Computed values

Crystal & Space group & System & Theory & DOS within ~0.4 eV of E$_F$ [states/eV per atom] \\
\hline
TaNbMo2C2 & P3m1 & N substituting for C (next to 6 Mo), 25% N & PBE & 0.477 \\